DFT results

Calculations on a Ga atom (bonded to 4 O; 3.71 Å from the defect) at an O vacancy holding one H (charge -1; as H on metal; the missing O was bonded to 2 Ga and 1 Zn; nearest metals Zn at 1.5 Å, Ga at 1.7 Å, Ga at 2.1 Å, In at 3.3 Å and In at 3.8 Å) in InGaZnO4 (amorphous, low density, 5.24 g/cm³) with LAK on r2SCAN geometries (remark: such values missed their lab check; a learned potential made the glass; metals trap two of the electrons, and in HSE06 such forms are almost never as stable as charge +1) yield a ⁷¹Ga NMR quadrupolar coupling parameter C_Q of -12.8 MHz.